DFT results

## cleavage of the Si-N bond of SiF3-N(SiH3)2, a cluster model of Si3N4, by ethanoic acid in aqueous solution, associative pathway, 3 additional explicit waters, etchant concentration 1 mol/L
ωB97M-V/SMD//B3LYP-D4 results
remark: this method missed its lab check; another of the molecules may react from a side branch more easily; ωB97M-V's Si-N barriers are far below those from measured etch rates
Gibbs free energy barrier at 25 °C (largest rise from the reactants or any preceding minimum): 47.1 kJ/mol
log10 of the per-bond transition state theory rate in s⁻¹ at 25 °C in 1 M etchant: 4.5
log_10 of the per-bond second-order Eyring rate constant (M⁻¹ s⁻¹) at 25 °C in the dilute limit: 4.5

## bare (111) surface of cubic bixbyite Y2O3, surface O atom (bonded to 3 Y, and to C of the adsorbate; 0.3 Å below the adsorbate-free surface's top heavy atom) beside intact adsorbed HCOOH, at a coverage of 0.52/nm²
PBEsol ΔSCF on r²SCAN+rVV10 geometries results
remark: its lab check passed, but had no case like this; at best metastable, as a reacted form is lower
binding energy Eb of the oxygen 1s level with respect to the vacuum level of the surface without adsorbates (calibrated to one measured line): 535.89 eV
O 1s binding energy shift relative to the substrate peak: 1.84 eV

## hydroxylated β-Ga2O3(010), with 5.8 terminal OH and 5.8 bridging OH per nm², C atom (in C9H21O3Ti; bonded to H, O and 2 C; C-O 1.41 Å, C-C 1.52 Å) of the adsorbed product of the step O-H* + Ti(OiPr)4 → O-Ti(OiPr)3* + iPrOH, coverage 0.73 per nm²
r²SCAN ΔSCF on r²SCAN+rVV10 geometries results
remark: not checked against measurements; the product may have lower forms
core-level C 1s binding-energy shift (relative to C bonded to H, O and 2 C in gaseous Ti(OiPr)4): 0.22 eV
initial-state part of the C 1s shift (relative to C bonded to H, O and 2 C in gaseous Ti(OiPr)4): 1.07 eV
final-state (screening) part of the C 1s shift (relative to C bonded to H, O and 2 C in gaseous Ti(OiPr)4): -0.85 eV

## zinc blende BN, substitutional Zn impurity at the B site, charge +1, spin 1, about C3v symmetry, nucleus: B with 4 N at 1.52 to 1.57 Å, 1.52 Å from the atom with the most spin, mean of 3 alike
DD-PBE0 on HSE06 geometries results
isotropic ¹¹B hyperfine coupling constant: -6.50 MHz
¹¹B anisotropic hyperfine constant b (A∥ = a + 2b): 0.52 MHz
boron-11 quadrupole coupling constant (QCC): -0.24 MHz
integrated spin magnetization in the atom's Voronoi volume: -0.005 electrons

## the aqueous cleavage of the Si-O bond of SiF3-OSn(OH)3 (a cluster model of a silicate of Sn) by HF, 3 further explicit waters, etchant at 1 mol/L, associative path
r²SCAN-D4/SMD//B3LYP-D4 results
remark: this method missed its lab check; includes the metal's uptake of water; the metal may hold too few waters; forms with a further bridge, which can be much lower, were left out
ΔGRC relative to isolated reactants (T = 25 °C): -51.1 kJ/mol
G_rel of the Si–F bond-forming, H-transfer transition state TS1 (25 °C, zero at separated reactants): -34.0 kJ/mol
Gibbs free energy of the first intermediate (adduct) relative to the separated reactants at 25 °C: -53.7 kJ/mol
Gibbs free energy change from the isolated reactants to the second transition state (involving 2 H transfers) at 25 °C: -42.0 kJ/mol
relative free energy at 25 °C of the adduct formed as the second intermediate, with the sum of the isolated reactants set to zero: -47.7 kJ/mol
ΔG(isolated reactants → TS3) at 25 °C with the Si-O bond forming in TS3: -36.3 kJ/mol

## amorphous In-Zn oxide (In:Zn = 2:1), O atom (bonded to 3 In and 2 Zn; 3.07 Å from the defect) at an O vacancy (charge +2; the missing O was bonded to 4 In and 1 Zn; nearest metals In at 2.3 Å, In at 2.3 Å, Zn at 2.4 Å, In at 2.4 Å and In at 2.5 Å)
r2SCAN results
remark: such values missed their lab check; a learned potential made the glass
¹⁷O C_Q: -1.66 MHz
electric field gradient asymmetry parameter: 0.77

## one Si atom on free-standing graphene with a single C vacancy whose 3 rim atoms are replaced by N
rev-vdW-DF2 on r²SCAN+rVV10 geometries results
remark: r2SCAN+rVV10 missed the one such barrier measured; only between two bound sites, not for getting free; leaving the opening costs more; partly strain, at r2SCAN+rVV10's lattice constant
activation barrier for migration from the landing site through the 2D layer: 3.50 eV

## GaN (space group P63mc), recoiling Ga atom, WZ, 4 bonds to N, 192-atom cell, 0 K, knock-on ≈3° off [10-10], 59° from head-on with a bonded atom, impact parameter b = 0.6 Å to N 3.7 Å ahead, E_PKA = 51.4 eV, single run
r²SCAN molecular dynamics results
excess potential energy over the defect-free crystal at t = 651.57 fs: 22.64 eV

## amorphous In-Ga-Zn oxide (In:Ga:Zn = 10:1:1), Ga atom (bonded to 4 O; 3.73 Å from the defect) at interstitial H (charge -1; as H on metal; nearest metals In at 1.8 Å, Ga at 2.3 Å, In at 2.9 Å, In at 2.9 Å and In at 3.7 Å)
LAK on r²SCAN geometries results
remark: such values missed their lab check; a learned potential made the glass; usually not the lowest form at this charge
⁷¹Ga quadrupole coupling constant (C_Q): 16.3 MHz

## polar orthorhombic HfO2 (space group Pca2_1) with 3.12% of the cations replaced by Sr and 3.12% by Mo, fully relaxed (zero stress), one Hf30SrMoO64 SQS realization, single ferroelectric domain, Voigt axes 1 ∥ long lattice vector and 3 ∥ P counted from fluorite
r²SCAN+rVV10 results
remark: not checked against measurements
d33 piezoelectric coefficient: -2.2 pm/V
d31 piezoelectric coefficient: -4.9 pm/V
d32 piezoelectric coefficient: -1.7 pm/V
d15 piezoelectric coefficient: -3.2 pm/V
d24 piezoelectric coefficient: 7.6 pm/V
effective piezoelectric coefficient d33,f of a clamped film along c: -4.09 pm/V

## intact Al–O bond close to the Al2O3/In0.5Ga0.5As(001) interface with cation termination, 1.3 Å into the amorphous Al2O3 from interface 1, the upper cation-terminated (001) face of In0.5Ga0.5As against Al2O3, total charge 0, reaction: among the atoms of Al-O + HCl, a step that breaks In-Cl, O-Al, Al-O and O-H and forms As-In, O-H, Al-O and Al-Cl
r2SCAN results
remark: one path at one site in one model; an end point may not be fully relaxed; the path dips below its end; not checked against measurements
formation energy of the final state from the neutral site and gas-phase HCl: 0.92 eV

## Al(N(CH3)2)I2* -> AlI2* + N(CH3)2* on D023-ZrAl3(110), Al terminated
rev-vdW-DF2 results
remark: this method puts whole depositions too far uphill
ΔEr (each adsorbed species calculated separately): -0.15 eV

## pristine (110) surface of rutile SnO2, ordered monolayer of the carboxylic acid C19H38O2 (R-COOH → RCOO* + H*, R = octadecyl, H* on a surface anion), 3.11 molecules per square nanometre, with 2 in the computational cell
optB88-vdW on rev-vdW-DF2 geometries results
remark: not checked against measurements; sensitive to the slab's thickness
reaction energy per molecule relative to the uncoated surface and gas-phase molecules (negative = favorable): -4.49 eV

## gas-phase dissociative electron attachment e⁻ + SeH(NHtBu) → Se(NHtBu)⁻ + H
r²SCAN-D4//ωB97X-D3(BJ) results
remark: not checked against measurements
minimum energy thermochemically required for the reaction at 0 K: 1.33 eV

## amorphous Ta48Al12N40, melt-quenched, atoms at rest
r²SCAN + Kubo-Greenwood on PBEsol geometries results
remark: this method missed its lab check on glasses; a learned potential made the glass
ρ_res: 283 uOhm cm

## pristine Ru(0001), band of the C-O stretch of CO bonded to W (mixed with the C-O stretch of CO bonded to Ru; the lower in wavenumber of 2 such; one mode per cell) at the reacting site after the step W(CO)5* → W(CO)4* + CO* (earlier: W(CO)6 dissociates at its bond to CO), in-plane cell area of 1.0 nm²
r²SCAN+rVV10 results
remark: not checked against measurements; the product may have lower forms
IR intensity per cell from the dynamic dipole normal to the surface: 68 km/mol

## CaTiO3 in the perovskite structure with 4 La and 4 Sc substituting for Ca and Ti, respectively, per 8 f.u., single quasirandom supercell with P1 symmetry at zero stress, pseudocubic axes a, b, c from shortest to longest
PBEsol results
remark: not checked against measurements; the perovskite cell's tilts and polarity may come from its cation order
mean octahedron–anion–octahedron bond angle: 151.5 deg
largest departure of a unit-cell angle from 90°: 1.1 deg

## amorphous gallium-zinc oxide (1:2 Ga:Zn), Zn atom (bonded to 3 O at 1.85 to 1.92 Å), pristine structure from quench run 5
LAK on r²SCAN geometries results
remark: such values missed their lab check; a learned potential made the glass
⁶⁷Zn quadrupole coupling constant (C_Q): 57.7 MHz

## adsorbed TaF5 on a bare monoclinic HfO2 (-111) surface, molecularly adsorbed at 0.76 per nm²
r²SCAN+rVV10 results
remark: at best metastable, as a reacted form is lower in r2SCAN+rVV10
shortest F(adsorbate)-Hf(surface) bond length: 2.15 Å
shortest Ta(adsorbate)-O(surface) bond length: 1.90 Å
largest adsorption-induced change in Ta-F bond length: 0.230 Å

## zb-ZnO (F-43m) (110) free-standing film of 10 cation layers, indexing cell 4.5 × 4.5 × 4.5 Å, surface cell 2×2, HF coverage per face: 3 per 58 Å²
r²SCAN+rVV10 results
remark: not checked against measurements
average bond distance in metal layer 1 counting inward from the surface (mean of top and bottom): 2.012 Å
average bond distance in metal layer 2 counting inward from the surface (mean of top and bottom): 1.966 Å
average bond distance in metal layer 3 counting inward from the surface (mean of top and bottom): 1.969 Å
average bond distance in metal layer 4 counting inward from the surface (mean of top and bottom): 1.968 Å
average bond distance in metal layer 5 counting inward from the surface (mean of top and bottom): 1.969 Å

## clean RuAl(110), C atom (bonded to H and 2 C, and to Ru of the surface; one of 2 alike) of intact adsorbed RuCp2, at a coverage of 1.00/nm²
PBEsol ΔSCF on r²SCAN+rVV10 geometries results
remark: its lab check passed, but had no case like this; partly dissociated, with a bond stretched by over 18%; at best metastable, as a reacted form is lower
C 1s BE (vs. EF, one-point calibration to experiment): 284.05 eV

## OOH(ads) on (CH3)3CN-precovered Mo(110) with a (CH3)3CN areal density of 2.9 × 10^14 cm⁻², in-plane cell area 1.75 nm²
rev-vdW-DF2 results
remark: an adsorbed state may be short-lived; only a state on top of the layer, and a chemisorbed one may have been missed
O–O bond length in the adsorbate: 1.39 Å
intramolecular O–H bond length of the adsorbed species: 0.98 Å

## a 6-layer stack of WS2 in AbA BcB AbA BcB CaC AbA stacking, sites lettered from the bottom, anions in capitals
optB86b-vdW results
remark: not checked against measurements; this method probably binds layers somewhat too strongly
interlayer binding energy per interface: 25.14 meV/Å²

## W2C (space group P-31m), Os_W defect
r2SCAN results
remark: not checked against measurements
solution energy of Os relative to bulk Os and bulk W: 1.12 eV